Calculated properties

monoclinic Ga₂O₃, pair made of a Be-for-Ga substitution and the O vacancy, charge 0, spin 1/2, on the Ga site with 4 O at a mean 1.84 Å and the O site with 3 Ga at a mean 1.91 Å, about Cs symmetry, nucleus: O with 4 Ga at 1.87 to 2.11 Å, 2.01 Å from the atom with the most spin, mean of 2 alike by HSE (remark: this charge is never the stable one) => isotropic ¹⁷O hyperfine coupling a -51.0 MHz, axial ¹⁷O hyperfine coupling b (A∥ = a + 2b) -4.75 MHz, quadrupole coupling eQVzz/h of ¹⁷O -2.21 MHz, field-gradient asymmetry η 0.47, net spin on the atom (in its Voronoi cell) 0.041 electrons, net s spin on the atom (in its PAW sphere) 0.005 electrons
HI* → H* + I* on CO-precovered Ir(111) (7.8 CO/nm²), slab cell with a surface area of 1.03 nm² by RPBE//rev-vdW-DF2 (remark: the layer rearranges into a higher form than its reference, and a lower one may exist; any barrier to entering the layer is left out; the saddle is mainly another motion than the bond's breaking) => energy of the transition state relative to the gas-phase reactant 0.86 eV
alpha-Al2O3 in R-3c, C on Al's site next to a vacancy of O, net spin 1 μB at charge 0 and 2 μB at charge -1 by HSE (remark: it has rearranged away from the named sites; one charge is never the lowest (negative U); the same atoms are lower as another defect; such energies were too low in their lab check) => vertical photoionization energy (electron release from charge -1) 5.68 eV, vertical emission energy if radiative (hole capture at charge -1) 2.43 eV
NbI₅ adsorbed on the Si-terminated NbSi₂(101̄2) surface pre-covered by 9.8 H nm⁻², slab cell with a surface area of 1.53 nm² by RPBE//rev-vdW-DF2 (remark: the same calculation in rev-vdW-DF2 missed its lab check on clean surfaces; the surface itself rearranges; the layer rearranges into a higher form than its reference, and a lower one may exist; an adsorbed state may be short-lived; it may split as it lands) => change in adsorption energy from the clean surface (positive if weaker) 1.49 eV
layered hexagonal (held flat) GaN with Mg on 18.8% of the cation sites and compensating vacancies on 6.25% of the N sites, stress-free, one quasi-random Ga39Mg9N45 cell by r2SCAN+rVV10 => effective coordination number of Ga 3.9, mean bond length of Ga 1.970 Å, effective coordination number of Mg 3.7, mean bond length of Mg 2.052 Å, effective coordination number of N 4.0, mean bond length of N 1.981 Å
ordered In₀.₅Al₀.₅P in P4̄m2, Na-for-Al substitution by r²SCAN (remark: this charge state isn't settled) => Bader charge of the Na atom (defect charge +4) 0.80 e, Bader charge of the Na atom (defect charge -2) 0.79 e
the reactant complex of the gas-phase insertion ScCp2Cl + SiF2 → Sc(SiClF2)Cp2, singlet by ωB97M-V//ωB97X-D3(BJ) (remark: not checked against measurements) => enthalpy at 298 K relative to the separated reactants -99.6 kJ/mol
HfO₂(1̄11) (monoclinic, fluorinated, F coverage 18.3 nm⁻²), surface Hf atom (bonded to 3 O and 4 F, and to F of the adsorbate; 2.2 Å below the adsorbate-free surface's top heavy atom) beside intact adsorbed CHF3, at a coverage of 0.76/nm² by r2SCAN ΔSCF on r2SCAN+rVV10 geometries (remark: its lab check passed, but had no case like this; the surface is metastable, as it has a lower form; its calibration, in a metal, may not carry over; less sure for a transition metal in a compound) => core-level Hf 4f7/2 binding energy (from the vacuum level of the adsorbate-free surface, calibrated to one measured line) 24.91 eV